First-principles data

[PBEsol on HSE06 geometries] monoclinic HfO2 [P21/c], interstitial O, charge -1, spin 1/2, about C1 symmetry, nucleus: Hf with 8 O at 2.05 to 2.37 Å, 2.35 Å from the atom with the most spin (remark: this charge is never the stable one; the isotropic part lacks core polarization): ¹⁷⁷Hf Fermi contact hyperfine interaction = -7.90 MHz, axial part (A∥ − A_iso)/2 of the ¹⁷⁷Hf hyperfine tensor = 0.20 MHz
[r2SCAN+rVV10] tetragonal polymorph of ZrO2 (P42/nmc) with 6.25% of its cation sites taken by Al and 3.12% by W, stress-free, one quasi-random Zr29Al2WO64 cell (remark: the tetragonal cell is distorted, and is tetragonal only on average): Born effective charge Z* of Al (average) = 3.25 e, Born effective charge Z* of Zr (average) = 5.38 e, Born effective charge Z* of W (average) = 6.92 e, Born effective charge Z* of O (average) = -2.65 e
[r2SCAN+rVV10] β-Si3N4(0001) surface bearing 6.0 NH2 and 6.0 NH per nm², with adsorbed C2H4, coverage 0.67 per nm², intact: deformation energy of the surface = 0.00 eV, adsorbate strain energy (distortion/interaction analysis) = 0.00 eV, ΔE_int of the deformed adsorbate and slab = -0.23 eV, ΔE_c,nl on adsorption (nonlocal dispersion term) = -0.13 eV, adsorption-induced change in zero-point energy = 0.02 eV, maximum harmonic frequency of the adsorbate = 3211 cm^-1
[LAK on r2SCAN geometries] amorphous 3:2:1 indium-gallium-zinc oxide, Ga atom (bonded to 5 O; 3.30 Å from the defect) at interstitial H (charge +1; as a hydroxyl; nearest metals In at 2.4 Å, In at 2.6 Å, Ga at 2.6 Å, Ga at 2.6 Å and Zn at 2.7 Å) (remark: such values missed their lab check; a learned potential made the glass): NQCC C_Q for Ga-71 = -13.4 MHz
[PBE0-D3(BJ)] gaseous GaF3(OH2): molecular dipole = 4.87 D, energy of the highest occupied molecular orbital = -10.85 eV, calculated ΔE_HOMO-LUMO = 9.27 eV, ZPVE = 83.5 kJ mol⁻¹, standard molar entropy at 298 K = 358 J/(mol K), strongest IR band position (harmonic) = 538 cm^-1
[harmonic transition-state theory on RPBE//rev-vdW-DF2] the reaction SiH2I* → SiH2* + I* on Ni/Si-terminated NiSi(010) (axes b < a < c): log10(k_1/s⁻¹), forward step, T = 200 °C = 10.2, log10(k_1/s⁻¹), forward step, T = 300 °C = 10.6, log10(k_1/s⁻¹), forward step, T = 400 °C = 10.8, log10 of the site-normalized backward rate constant in s⁻¹ at unit coverages, 300 °C = 4.2
[B2GP-PLYP-D3(BJ)//ωB97X-D3(BJ)] reaction SiFCl2Br(g) → SiFClBr(g) + Cl(g) (remark: not checked against measurements): dissociation energy at 0 K = 4.66 eV
[r2SCAN+rVV10] HexSH adsorbed on amorphous SiO2 with 4.1 OH per nm², coverage 0.69 per nm², intact (remark: one small patch, and a learned potential made the glass; the surface is metastable, as it has a lower form): adsorbate charge state from Bader charge analysis (net charge, electron gain negative) = 0.10 e, shift in the local vacuum level above the surface upon adsorption = 0.15 eV
[optB88-vdW//rev-vdW-DF2] AlI adsorbed on the (110) facet of Al3Ta with Al as the terminating layer (remark: the same calculation in rev-vdW-DF2 missed its lab check; the surface itself rearranges; some starts fell apart, so it may be short-lived): energy of adsorption (negative = exothermic) = -1.63 eV, E_f [reference phases: Al(s), HI(g), H2(g)] = -1.31 eV
[rev-vdW-DF2//r2SCAN+rVV10] bare TiN(100), reaction [C4H12NSi]* + Hf(NMe2)4 → NMe2* + [C4H12NSi]Hf(NMe2)3* (Hf(NMe2)4 = tetrakis(dimethylamido)hafnium) at a full inhibitor layer of bis(dimethylamino)dimethylsilane (bound by SiMe2(NMe2)2 → SiC4H12N* + C2H6N*; 1.1 per nm²), less one molecule per cell,, 1.78 nm² cell (remark: not checked against measurements; from a constrained structure, not a true saddle; its electronic state is in doubt): E_TS relative to the separated reactants = 2.29 eV, E_a from the adsorbed state = 4.84 eV
[RPBE//rev-vdW-DF2] CH3* on F-precovered Mo(110), 7.1 F nm⁻², 1.12 nm² cell (remark: the same calculation in rev-vdW-DF2 missed its lab check on clean surfaces; the layer rearranges into a higher form than its reference, and a lower one may exist): energy of adsorption (negative = exothermic) = -1.39 eV, weakening of adsorption relative to the clean surface (positive if weaker) = 0.65 eV
[LDA] wurtzite AlN with Yb on 4.17% of the cation sites, stress-free, one quasi-random Al46Yb2N48 cell, lowest unconstrained path found for polarization reversal in 48 formula units (remark: not checked against measurements): activation barrier for ferroelectric switching = 86.9 meV per formula unit
[DD-RSH-CAM] α-quartz GeO2 [No. 152], Mg-on-Ge substitution: zero-phonon energy for electron capture at a centre of charge -1 = 3.72 eV, structural relaxation energy after a defect of charge -1 captures an electron = 1.59 eV, ⟨ħω⟩ (e⁻ capture, initial q = -1) = 68 meV, lower-bound Huang-Rhys factor for capture of an electron by the defect with charge -1 = 23.5, classical CC-diagram barrier to nonradiative electron trapping by a defect of charge -1 = 0.71 eV, emission peak energy for radiative electron capture in charge state -1 = 2.12 eV
[RPBE on r2SCAN+rVV10 geometries] isolated V adatom on free-standing graphene containing a Stone-Wales defect (remark: the same calculation in r2SCAN+rVV10 missed its lab check): depth of the deepest binding site below the free-atom energy (positive if bound) = 1.76 eV, ΔE_TS for atom permeation, referenced to the gas-phase atom = 0.94 eV, lowest-energy-site energy with respect to an adatom on the pristine monolayer = -1.10 eV, energy relative to an adatom on the pristine sheet at the transition state for passing through = 1.60 eV
[rev-vdW-DF2] surface reaction cyclo[C(CH2)CHCHCHCH](ads) → cyclo[C(CH)CHCHCHCH](ads) + H(ads) on Ir(211) (remark: not checked against measurements): reaction energy E_rxn, non-interacting separate adsorbates = 0.14 eV
[BEEF-vdW on rev-vdW-DF2 geometries] Si(111), with one H on each top Si atom, ordered monolayer of the alkyne C6H10 (Si-H* + R-C≡CH → Si-CH=CHR*, R = butyl), 5.21 molecules per nm², 2 per cell (remark: not checked against measurements): grafting energy per molecule from the vapour onto the ungrafted surface (favourable when negative) = -1.61 eV
[transition-state theory with Eckart tunneling on ωB97M-V//ωB97X-D3(BJ)] the gas-phase insertion SiF4 + SiH2 → SiH2FSiF3 (remark: this method missed its lab check on rates; may be far slower at low pressure): log₁₀ of the rate coefficient in cm³ molecule⁻¹ s⁻¹ at 100 °C in the high-pressure limit = -15.0, log₁₀ of the rate coefficient in cm³ molecule⁻¹ s⁻¹ at 200 °C in the high-pressure limit = -14.5, log₁₀ of the rate coefficient in cm³ molecule⁻¹ s⁻¹ at 300 °C in the high-pressure limit = -14.2, log₁₀ of the rate coefficient in cm³ molecule⁻¹ s⁻¹ at 400 °C in the high-pressure limit = -13.9
[ωB97M-V//ωB97X-D3(BJ)] gaseous GeF4(OMe2), name: (dimethyl ether)tetrafluorogermanium: O(2p) character of the hole left by vertical ionisation = 64 %, H(1s) character of the hole left by vertical ionisation = 21 %, C(2p) character of the hole left by vertical ionisation = 10 %, F(2p) character of the hole left by vertical ionisation = 4 %, root-mean-square radius of the orbital emptied on vertical ionisation = 1.5 angstrom
[r²SCAN] polar Pca2₁ Hf0.5Zr0.5O2 containing B on 6.25% of cation sites together with compensating O-site vacancies on 1.56% of O sites, stress-free, one quasi-random Hf15Zr15B2O63 cell, uniform polarization reversal through the tetragonal structure (remark: the same calculation in r2SCAN+rVV10 missed its lab check; the tetragonal structure is distorted; real films switch at far lower fields): intrinsic switching field from the maximum slope of the energy path, forward = 54.6 MV/cm, backward intrinsic coercive field (maximum-slope estimate from the switching path) = 25.5 MV/cm
[scalar-relativistic Hartree-Fock] Cu–Ag pair (neutral atoms, isolated), lowest electronic state found, relative to the separate atoms (remark: not checked against measurements): interaction energy ΔE_int at 0.7 Å = 609.7 eV, interaction energy ΔE_int at 0.8 Å = 367.0 eV, interaction energy ΔE_int at 0.9 Å = 230.5 eV, interaction energy ΔE_int at 1 Å = 147.2 eV, interaction energy ΔE_int at 1.1 Å = 95.13 eV, interaction energy ΔE_int at 1.2 Å = 61.92 eV
[rev-vdW-DF2] chlorine adatom layer on (010)-oriented ScSi with Sc/Si surface termination (axes chosen so that c < a < b), 1.16 nm² cell (remark: not checked against measurements; the surface itself rearranges; the program warned about an electronic state): mean energy of formation per adsorbate from Cl2(g) at 8.6 per nm² = -2.78 eV, mean energy of formation per adsorbate from Cl2(g) at 10.3 per nm² = -2.55 eV
[r2SCAN+rVV10] HF-treated bixbyite Y2O3(111) (bare before treatment, 1.5 HF/nm² adsorbed), 1.94 nm² cell: VBM of the upper half of the slab vs. vacuum = -5.63 eV, vacuum-referenced CBM projected on the upper half of the slab = -1.34 eV
[ωB97M(2)//PBE0-D3(BJ)] the gas-phase reaction Ir(acac)(CO)2 → Ir(acac)(CO) + CO, acac: acetylacetonato (remark: not checked against measurements): BDE_298 = 292.5 kJ mol⁻¹
[ωB97X-D3(BJ)] gaseous GeH2Me, name: dihydrido(methyl)germanium: zero-point vibrational energy (ZPVE) = 1.379 eV, lowest normal-mode frequency (harmonic) = 155 cm^-1, highest ν_harm = 3172 cm^-1